Simulation summary

compound & case & theory & remark & result \\
\hline
the aqueous cleavage of the In-O bond of In(OH)2(H2O)-OSi(OH)3 (a cluster model of a silicate of In) by acid hydrolysis with H3O⁺ & 3 further explicit waters, etchant at 1 mol/L, hydrolysis & ωB97M-V/C-PCM//B3LYP-D4 & this method missed its lab check; includes the metal's uptake of water; the metal may hold too few waters; forms with a further bridge, which can be much lower, were left out & G(reactant complex) − G(separated reactants) at 25 °C -71.8 kJ/mol; transition-state Gibbs energy with respect to the separated reactants (In–O scission, 25 °C) -25.8 kJ/mol; relative Gibbs energy of the post-reaction complex (25 °C, separated reactants as zero) -22.0 kJ/mol \\
the aqueous cleavage of the Ge-Sn bond of GeH3-SnH3 (a cluster model of GeSn) by HF2⁻ & 3 further explicit waters, etchant at 1 mol/L, direct path with no adduct & ωB97M-V/SMD//B3LYP-D4 & this method missed its lab check & G(reactant complex) − G(separated reactants) at 25 °C 29.0 kJ/mol; Gibbs energy of the first intermediate relative to the separated reactants (with the bond broken and a new group on the center, 25 °C) 113.3 kJ/mol; ΔG of the second intermediate vs. separated reactants (bond broken, new group bound to the center, 25 °C) 112.7 kJ/mol; free energy of the H-transfer transition state TS3 relative to the isolated reactants at 25 °C 123.9 kJ/mol; relative Gibbs energy of the post-reaction complex (25 °C, separated reactants as zero) 39.1 kJ/mol \\
Si-O bond breaking by HF2⁻(aq) in SiO2 modeled as a Si(OSiH3)2F-OSiH3 cluster & associative attack at 1 molar etchant, with 3 more water molecules included explicitly & ωB97M-V/SMD//B3LYP-D4 & this method missed its lab check & G(reactant complex) − G(separated reactants) at 25 °C 19.9 kJ/mol; Gibbs energy of activation Δ‡G for TS1 measured from the isolated reactants (formation of the Si-F bond, 25 °C) 36.2 kJ/mol; Gibbs energy change from the separated reactants to the first intermediate (adduct) at 25 °C 13.1 kJ/mol; ΔG‡ of TS2 measured from the separated reactants at 25 °C (Si–F formation with 3 H transfers) 44.5 kJ/mol; second-intermediate free energy referenced to the free reactants (adduct, 25 °C) 16.6 kJ/mol; ΔG(separated reactants → Si-O cleavage TS3) at 25 °C 19.8 kJ/mol \\
oxidation of the Ge–H bond in the Ge cluster model GeH(GeH3)F-H by H2O2 in aqueous solution & 3 additional explicit water molecules, 1 M etchant, stepwise oxidation & PBE0-D3(BJ)/SMD//B3LYP-D4 & this method missed its lab check & G(reactant complex) − G(separated reactants) at 25 °C 28.3 kJ/mol; Gibbs free energy change for forming the intermediate adduct from the separated reactants at 25 °C 68.1 kJ/mol; ΔG(TS2) vs. separated reactants (H–O forming, Ge–H and O–O breaking, 25 °C) 130.3 kJ/mol; relative Gibbs energy of the post-reaction complex (25 °C, separated reactants as zero) -358.5 kJ/mol \\
aqueous cleavage of the Si-N bond of SiF3-NHSiH3 (a cluster model of silicon nitride) by water (helped by acetic acid) & associative attack at 1 molar etchant, with 3 more water molecules included explicitly & ωB97M-V/C-PCM//B3LYP-D4 & this method missed its lab check & G(reactant complex) − G(separated reactants) at 25 °C 26.3 kJ/mol; Gibbs energy change from the separated reactants to the first intermediate (adduct) at 25 °C 12.9 kJ/mol; second-intermediate free energy referenced to the free reactants (adduct, 25 °C) 20.3 kJ/mol; free energy of the third transition state (2 hydrogen transfers) relative to the isolated reactants at 25 °C 39.5 kJ/mol; Int3 adduct free energy vs. free reactants (25 °C) -6.7 kJ/mol; relative Gibbs energy of the post-reaction complex (25 °C, separated reactants as zero) -34.1 kJ/mol \\
the aqueous cleavage of the Ge-S bond of GeH2(OH)-SGeH3 (a cluster model of GeS2) by HF & 3 further explicit waters, etchant at 1 mol/L, associative path & r2SCAN-D4/SMD//B3LYP-D4 & this method missed its lab check & G(reactant complex) − G(separated reactants) at 25 °C 18.5 kJ/mol; ΔG_TS1 vs. isolated reactants (Ge–F bond making plus 2 H transfers, T = 25 °C) 46.0 kJ/mol; Gibbs free energy change for forming the intermediate adduct from the separated reactants at 25 °C 46.5 kJ/mol; Gibbs free energy of TS2 (Ge–S bond cleavage with H transfer) relative to the separated reactants at 25 °C 61.1 kJ/mol; relative Gibbs energy of the post-reaction complex (25 °C, separated reactants as zero) 35.8 kJ/mol \\
rupture of the Ta–O linkage of TaO(OH)2-OTaO(OH)2 (a molecular model of Ta2O5) in water on attack by HO2⁻ (whose O–O linkage stays intact) & 3 extra explicit H2O, [etchant] = 1 M, incoming ligand coordinates to the metal first & PBE0-D3(BJ)/SMD//B3LYP-D4 & this method missed its lab check; includes the metal's uptake of water; the metal may hold too few waters; forms with a further bridge, which can be much lower, were left out & G(reactant complex) − G(separated reactants) at 25 °C -76.6 kJ/mol; Gibbs free energy of the first intermediate (bond intact, new non-water ligand on the metal) relative to the separated reactants at 25 °C -90.7 kJ/mol; ΔG(IM2) relative to isolated reactants (bond unbroken, new metal-bound group other than H₂O, T = 25 °C) -82.8 kJ/mol; Gibbs energy ΔG at 25 °C of the third TS referenced to the separated reactants (Ta–O bond formation accompanied by 2 hydrogen transfers) -88.0 kJ/mol; Gibbs energy ΔG at 25 °C of the third intermediate referenced to the separated reactants (uncleaved bond, new ligand other than water at the metal centre) -120.4 kJ/mol; relative Gibbs energy of the post-reaction complex (25 °C, separated reactants as zero) -67.5 kJ/mol \\
H3O⁺-assisted cleavage of the Si–N bond of Si(OH)3-NHSiF3 (a Si3N4 model cluster) by HF in water & with 3 extra water molecules treated explicitly, 1 mol L⁻¹ preassembled etchant, via an associative pathway & ωB97M-V/SMD//B3LYP-D4 & this method missed its lab check & G(reactant complex) − G(separated reactants) at 25 °C 26.3 kJ/mol; relative Gibbs energy of TS1 (Si-F bond forming and H transfer, 25 °C, separated reactants taken as zero) 52.9 kJ/mol; Gibbs energy change from the separated reactants to the first intermediate (adduct) at 25 °C 32.4 kJ/mol; second-intermediate free energy referenced to the free reactants (adduct, 25 °C) 4.1 kJ/mol; free energy of the H-transfer transition state TS3 relative to the isolated reactants at 25 °C 37.5 kJ/mol; Int3 adduct free energy vs. free reactants (25 °C) 11.3 kJ/mol \\
Ga-O bond breaking by OH⁻(aq) in Ga2O3 modeled as a Ga(OH)F(H2O)-OGa(OH)2(H2O) cluster & hydrolysis in 1 M etchant with 3 extra explicit solvent waters & LC-ωPBE-D3(BJ)/SMD//B3LYP-D4 & this method missed its lab check; includes the metal's uptake of water; the metal may hold too few waters; forms with a further bridge, which can be much lower, were left out & G(reactant complex) − G(separated reactants) at 25 °C -51.7 kJ/mol; transition-state Gibbs energy with respect to the separated reactants (Ga–O scission, 25 °C) -26.2 kJ/mol; relative Gibbs energy of the post-reaction complex (25 °C, separated reactants as zero) -37.6 kJ/mol \\
cleavage of the Si–C bond in Si(OH)F2-CH3, a molecular model of low-k organosilicate glass, by aqueous HF & associative attack at 1 molar etchant, with 3 more water molecules included explicitly & ωB97M-V/C-PCM//B3LYP-D4 & this method missed its lab check & G(reactant complex) − G(separated reactants) at 25 °C 27.6 kJ/mol; ΔG_TS1 vs. isolated reactants (Si–F bond making plus 2 H transfers, T = 25 °C) 60.5 kJ/mol; Gibbs free energy change for forming the intermediate adduct from the separated reactants at 25 °C 27.0 kJ/mol; free energy of the second transition state (Si–C bond breaking, 2 hydrogen transfers) with respect to the isolated reactants at 25 °C 154.7 kJ/mol; relative Gibbs energy of the post-reaction complex (25 °C, separated reactants as zero) -47.7 kJ/mol \\
the aqueous cleavage of the Sn-O bond of Sn(OH)3-OSi(OH)3 (a cluster model of a silicate of Sn) by H3PO4 & 3 further explicit waters, etchant at 1 mol/L, a path on which the metal first binds the new group & PBE0-D3(BJ)/SMD//B3LYP-D4 & this method missed its lab check; includes the metal's uptake of water; the metal may hold too few waters; forms with a further bridge, which can be much lower, were left out & G(reactant complex) − G(separated reactants) at 25 °C -27.6 kJ/mol; Gibbs energy of activation Δ‡G for TS1 measured from the isolated reactants (formation of the Sn-O bond, 25 °C) -5.8 kJ/mol; Gibbs free energy of the first intermediate (bond intact, new non-water ligand on the metal) relative to the separated reactants at 25 °C -65.3 kJ/mol; ΔG(separated reactants → TS2) at 25 °C with 2 H transfers in TS2 -41.7 kJ/mol; ΔG(IM2) relative to isolated reactants (bond unbroken, new metal-bound group other than H₂O, T = 25 °C) -43.1 kJ/mol; relative Gibbs energy of the post-reaction complex (25 °C, separated reactants as zero) -47.2 kJ/mol \\
aqueous cleavage of the Si-O bond of Si(CH(CH3)2)(OH)2-OSiH3 (a cluster model of a low-k film or a silane's monolayer) by HF with H3O⁺ & with 3 extra water molecules treated explicitly, 1 mol L⁻¹ preassembled etchant, via an associative pathway & LC-ωPBE-D3(BJ)/SMD//B3LYP-D4 & this method missed its lab check & G(reactant complex) − G(separated reactants) at 25 °C 30.1 kJ/mol; ΔG_TS1 vs. isolated reactants (Si–F bond making plus 2 H transfers, T = 25 °C) 72.4 kJ/mol; Gibbs energy change from the separated reactants to the first intermediate (adduct) at 25 °C 33.2 kJ/mol; Gibbs energy ΔG of transition state 2 (transfer of hydrogen) relative to the infinitely separated reactants at 25 °C 53.9 kJ/mol; second-intermediate free energy referenced to the free reactants (adduct, 25 °C) 55.7 kJ/mol; free energy of the H-transfer transition state TS3 relative to the isolated reactants at 25 °C 55.6 kJ/mol \\